KRbAl2S4 [Pm, No. 6] by r2SCAN+D3(BJ) (remark: doubtful: it relaxed to a cell whose proportions differ from the given one's by over 8%) → E_f -1.5 eV per atom
TiNbMn4 [F-43m, No. 216] by SevenNet-0 (machine-learned potential) → E_f -0.3 eV per atom
Rb2ThAu2S4 [C2/m] by r2SCAN+SOC → E_f -1.3 eV per atom
InGa3As2Sb2 [R3m] by HSE06 hybrid DFT → E_f -0.3 eV per atom
BaAuSi3 [I4mm, No. 107] by DFT (PBEsol) → E_f -0.5 eV per atom
CaRuAl2 [P4/mmm, No. 123] by SOGGA11 → E_f -0.4 eV per atom
In2Ga3P2As3 [R3m, No. 160] by PET-OMAD-S (machine-learned potential) → E_f -0.3 eV per atom
ordered CaGa0.5Al0.5 [Cmcm, No. 63] by r2SCAN+D3(BJ)-ATM → E_f -0.4 eV per atom